Simulation summary

Compound	Space group	Method	Remark	Elastic Debye temperature [K]
In3PAs2	No. 44	PBEsol	doubtful	244.9